Simulation summary

Ag in Fm-3m, (111) surface, 7.2 Å film by r²SCAN+rVV10 (remark: doubtful: it includes the strain energy of another functional's geometry) → surface energy σ 1.2 J/m^2 [experiment: Ag (Fm-3m): mean surface energy 1.12 J/m² (solid at melting point)]